bare W(110), reaction [C5H4N]* + HfCp2Me2 → Me* + [C5H4N]Hf(C5H5)2Me* (HfCp2Me2 = bis(cyclopentadienyl)dimethylhafnium) at a full inhibitor layer of pyridine (bound by pyridine → C5H4N* + ½ H2; 4.7 per nm²), less one molecule per cell,, 1.48 nm² cell, gas at 10 Pa by transition-state theory on optB88-vdW//r2SCAN+rVV10 (remark: not checked against measurements; from a constrained structure, not a true saddle; with estimated vibrations) -> Arrhenius activation energy of the reaction from the adsorbed state (250 °C) 2.06 eV, log10 of the rate constant of the reaction from the adsorbed state in s⁻¹ (250 °C) -9.8, log10 of the reverse rate constant in s⁻¹ (250 °C) 2.7, log10 of the forward rate per site in s⁻¹, ignoring the reverse reaction (250 °C) -13.9
amorphous-phase Ga2O3, O atom (bonded to 3 Ga; 3.08 Å from the defect) (the 2nd highest in coupling of 3 such) at an O vacancy (charge 0; the missing O was bonded to 3 Ga; nearest metals Ga at 1.3 Å, Ga at 1.8 Å, Ga at 1.9 Å, Ga at 3.2 Å and Ga at 3.4 Å) by DFT (r2SCAN) (remark: such values missed their lab check; a learned potential made the glass; includes a lasting rearrangement of the glass) -> quadrupole coupling C_Q of ¹⁷O 5.89 MHz, field-gradient asymmetry η 0.27
slab model of the orthorhombic Pca21 HfO2 (111) surface (free-standing, 5 cation layers), polar axis: c, surface substitution: O by NH, 4 per face, cell area: 45 Å² by r2SCAN+rVV10 (remark: not checked against measurements; sensitive to the arrangement of H; the k-mesh can miss a band edge) -> ionisation energy (polarization's positive face) 3.03 eV, ionisation energy (polarization's negative face) 4.65 eV, electron affinity (polarization's positive face) 1.03 eV, electron affinity (polarization's negative face) 2.65 eV, calculated band gap (counting any surface states) 2.00 eV
gaseous AlF3(py)⁺, doublet, cation of: trifluoro(pyridine)aluminium by ωB97X-D3(BJ) -> zero-point energy 2.642 eV
an isolated pair of neutral Al and Y atoms, lowest electronic state found, relative to the separate atoms by scalar-relativistic Hartree-Fock (remark: not checked against measurements) -> interaction energy (0.5 Å apart) 1050.0 eV, interaction energy (0.6 Å apart) 589.1 eV, interaction energy (0.7 Å apart) 355.5 eV, interaction energy (0.8 Å apart) 231.8 eV, interaction energy (0.9 Å apart) 158.3 eV, interaction energy (1 Å apart) 110.0 eV
CH3CH2C(O)CCHCHCH* → CH3CH2C(O)CCHCHC* + H* on Co(0001) by harmonic transition-state theory on RPBE//rev-vdW-DF2 -> log10 of the forward rate constant in s⁻¹ (200 °C) 8.9, log10 of the forward rate constant in s⁻¹ (300 °C) 9.7, log10 of the forward rate constant in s⁻¹ (400 °C) 10.3, log10 of the backward rate constant in s⁻¹ (300 °C, per site at unit coverages) 8.6
bare Ru(0001), reaction SiH3(NiPr2) → SiH2(NiPr2)* + H* (SiH3(NiPr2) = (diisopropylamino)silane) at a full inhibitor layer of aniline (bound by aniline → C6H6N* + ½ H2; 1.9 per nm²), less one molecule per cell,, 1.57 nm² cell, gas at 10 Pa by transition-state theory on rev-vdW-DF2//r2SCAN+rVV10 (remark: not checked against measurements; an upper limit; with estimated vibrations) -> log10 of the reaction probability per collision (250 °C) 0.0
elementary step NH* + O* → OH* + N* on tetragonal WSi2(112) with Si termination by harmonic transition-state theory on rev-vdW-DF2 (remark: this method missed its lab check on barriers) -> log10 of the backward rate constant in s⁻¹ (300 °C, per site at unit coverages) 7.1
clean Si(100)-p(2×2) buckled-dimer surface after addition of 5.1 HBr per nm², recoil ejection of Br from the surface, outward normal impulse on an outermost bromine atom bound to 1 surface silicon atom, 1.18 nm² simulation cell at 0 K by DFT (r2SCAN) -> length of its Br-Si bond to the surface (before the kick) 2.23 Å, Bader charge of the kicked Br (before the kick) -0.66 e
Ir (Fm-3m), free-standing 0.77 nm thick (100) film, 4 atomic layers, with 6.7 H atoms/nm² adsorbed in an ordered layer on the top face, 300 K, current along [011] by PBEsol on rescaled r2SCAN geometries (remark: not checked against measurements) -> ballistic conductance per width 17.1 G₀/nm, ballistic conductance per cross-sectional area 1.73 ×10¹⁵ S/m², ratio to the bulk's ballistic conductance per area 0.845, ratio to the bulk's conductivity (at the same constant relaxation time) 0.534, ratio to the clean film's ballistic conductance (along the same crystal direction) 0.770
ditantalum silicide (#140), Ta lattice sites left vacant at random, c = 6.2/100 per lattice site, or 9% relative to Ta sites only, static ions, directional average by r2SCAN + Kubo-Greenwood on PBEsol geometries (remark: not checked against measurements; spin-orbit coupling, which is left out, would probably raise it) -> residual resistivity 134 μΩ cm, residual resistivity per defect concentration 22 μΩ cm per % of sites
gaseous ZnH(NMe2), name: (dimethylamido)hydridozinc by B2GP-PLYP-D3(BJ)//ωB97X-D3(BJ) (remark: not checked against measurements) -> vertical ionization energy 7.74 eV, adiabatic ionization energy 7.56 eV
amorphous Si3N4 with surface densities of 4.3 NH2 and 4.3 NH per nm², reaction N-H* + AlMe2(OiPr) → N-AlMe2* + iPrOH (AlMe2(OiPr) = isopropoxodimethylaluminium), supercell area 1.16 nm², p_gas = 10 Pa by transition-state theory on HSE06-D3(BJ)//r2SCAN+rVV10 (remark: not checked against measurements; its edge-sharing tetrahedra may be unusually reactive; one patch of a glass that a learned potential made; the slab has a lower form) -> Arrhenius activation energy of desorption of the gaseous product (250 °C) 0.81 eV, log10 of the rate constant of desorption of the gaseous product in s⁻¹ (250 °C) 9.6
Ag in place of one Al atom 2.1 Å below the Al/Ni-terminated NiAl(110) surface by r2SCAN+rVV10 on rescaled rev-vdW-DF2 geometries (remark: the same calculation in rev-vdW-DF2 missed its lab check on pure metals) -> substitution energy (Ag taken from solid Ag, Al returned to solid Al) 2.19 eV, segregation energy (from the like site 4.2 Å deep, negative if this site is favored) 0.28 eV
hydroxylated α-cristobalite SiO2(101) with 4.9 single silanols per nm², reaction O-SiMe3* + MgCp2 → O-Mg(C5H5)* + Si(C5H5)Me3 (inhibitor's displacement; following O-H* + SiMe3(NMe2) → O-SiMe3* + HNMe2; the grafted Si is bonded to one O of the surface), A = 1.63 nm² per surface cell by rev-vdW-DF2//r2SCAN+rVV10 (remark: not checked against measurements) -> adsorption energy before reaction (negative if bound) -0.74 eV, reaction energy (from the separated reactants to the separated products) 0.42 eV, reaction energy (from the separated reactants to the separated products, at the best site found) 0.34 eV, reaction energy (from the separated reactants to the adsorbed products, before desorption) -0.28 eV, desorption energy of the gaseous product 0.70 eV
aluminium nitride (#186), ordered substitutional alloy with Sc occupying 1/6 of the Al sites, wurtzite, charge-neutral Al5ScN6 supercell, space group P31m, (10-10)[-12-10] shear, other stress components relaxed by DFT (r2SCAN) (remark: on a k-mesh that may miss the band edges) -> calculated band gap (from the highest filled to the lowest empty level, so zero if the guest adds carriers, at 0% shear strain) 4.37 eV, calculated band gap (from the highest filled to the lowest empty level, so zero if the guest adds carriers, at 1.4% shear strain) 4.36 eV, calculated band gap (from the highest filled to the lowest empty level, so zero if the guest adds carriers, at 3.5% shear strain) 4.34 eV, calculated band gap (from the highest filled to the lowest empty level, so zero if the guest adds carriers, at 7% shear strain) 4.24 eV, calculated band gap (from the highest filled to the lowest empty level, so zero if the guest adds carriers, at 10.5% shear strain) 4.14 eV, calculated band gap (from the highest filled to the lowest empty level, so zero if the guest adds carriers, at 14% shear strain) 4.04 eV
gas-phase ion-pair formation e⁻ + Ru(chd)(CO) → Ru(CO)⁻ + chd⁺ + e⁻, chd: 1,3-cyclohexadiene by PBE0-D3(BJ)//ωB97X-D3(BJ) (remark: not checked against measurements) -> thermochemical threshold energy at 0 K 9.36 eV
4H-carborundum, Ca atom occupying a Si lattice site (Ca_Si), k configuration on the Si sublattice, M(q = +1) = 1 μ_B, M(q = 0) = 2 μ_B by DFT (r2SCAN) (remark: the spin is unsure; may be a broken-symmetry spin state; this method missed its lab check) -> transition level above valence band (+1/0) 0.24 eV, transition level below conduction band (+1/0) 2.36 eV
H2O adsorbed on Mo(110) by rev-vdW-DF2 (remark: this method missed its lab check) -> adsorption energy (negative if bound) -0.68 eV
amorphous-phase In2O3, In atom (bonded to 6 O; 3.60 Å from the defect) at interstitial H (charge -1; as H on metal; nearest metals In at 1.8 Å, In at 1.9 Å, In at 3.2 Å, In at 3.3 Å and In at 3.4 Å) by HSE06 on r2SCAN geometries (remark: such values missed their lab check, which had only other elements; a learned potential made the glass; usually not the lowest form at this charge; includes a lasting rearrangement of the glass) -> quadrupole coupling C_Q of ¹¹⁵In -264 MHz
body-centred cubic Mo(110) / melt-quenched MoO3 / body-centred cubic Mo(110) structure with a MoO3 thickness near 7 Å, ensemble mean of 3 small samples, stack listed upward from the bottom, close-packed rows parallel by r2SCAN + Landauer transport (remark: this method missed its lab check on sharp joins of pure metals; a learned potential made the glass; the film has reacted with the leads) -> specific resistance 13.9 fΩ m²
amorphous In-Ga oxide (In:Ga = 3:1), O atom (bonded to 2 In and 1 Ga; 2.98 Å from the defect) at an O vacancy (charge 0; the missing O was bonded to 2 In and 1 Ga; nearest metals Ga at 1.6 Å, In at 2.0 Å, In at 2.2 Å, Ga at 3.0 Å and In at 3.5 Å) by HSE06 on r2SCAN geometries (remark: such values missed their lab check; a learned potential made the glass) -> quadrupole coupling C_Q of ¹⁷O 6.39 MHz
ZnO(s) (P63mc), etch reaction ZnO(s) + 2 HCl(g) + CH3CN(g) → ZnCl2(CH3CN)(g) + H2O(g) by RPBE//r2SCAN+rVV10 (remark: only r2SCAN+rVV10 has a lab check's verdict) -> overall reaction energy per atom removed -1.20 eV
dissociative electron capture by gaseous HCN to give CN + H⁻, parent molecule: hydrogen cyanide by CCSD(T)//ωB97X-D3(BJ) (remark: not checked against measurements) -> thermochemical threshold energy at 0 K 4.66 eV